DFT results

Ba2PtGa in P21/m by r2SCAN -> number of 5p electrons per barium atom in filled states 6.0, barium 5p band centre (filled states only, Fermi level at zero) -14.17 eV, number of 5d electrons per platinum atom in filled states 9.3, platinum 5d band centre (filled states only, Fermi level at zero) -2.98 eV, number of 4s electrons per gallium atom in filled states 1.6, gallium 4s band centre (filled states only, Fermi level at zero) -6.07 eV
Cu<sub>4</sub>Zn<sub>5</sub> in I4/mmm, #139 by r2SCAN (remark: metallic, and in good metals electrons carry most of the heat) -> K/μ 4.01, longitudinal sound velocity 4.49 km/s, transverse sound velocity 1.94 km/s, mean sound velocity v<sub>m</sub> 2.20 km/s, Debye temp. 281 K, minimal lattice thermal conductivity (k<sub>min</sub>) 0.86 W/(m·K)
LaAsO in P2<sub>1</sub>/m, #11 by r2SCAN -> Im ε<sub>inter</sub> at ħω = 0.5 eV 32, Im ε<sub>inter</sub> at ħω = 0.75 eV 17, Im ε<sub>inter</sub> at ħω = 1 eV 4.0, Im ε<sub>inter</sub> at ħω = 1.25 eV 1.5, Im ε<sub>inter</sub> at ħω = 1.5 eV 1.1, Im ε<sub>inter</sub> at ħω = 2 eV 1.2
La<sub>2</sub>RuIr<sub>3</sub>Ga<sub>4</sub> in P-4m2, #115 by r2SCAN -> Im ε<sub>inter</sub> at ħω = 0.5 eV 45, Im ε<sub>inter</sub> at ħω = 0.75 eV 36, Im ε<sub>inter</sub> at ħω = 1 eV 29, Im ε<sub>inter</sub> at ħω = 1.25 eV 31, Im ε<sub>inter</sub> at ħω = 1.5 eV 33, Im ε<sub>inter</sub> at ħω = 2 eV 23